Computed values

Bi4O4I3Cl (Amm2) by r²SCAN+rVV10 -> valence band DOS mass 2.8 mₑ, NV (300 K) 1.2e+20 cm^-3, valence-band separation Ev1 − Ev2 0.12 eV
TaCaF7 (P21/m) by HSE06 -> calculated VBM–CBM gap 7.78 eV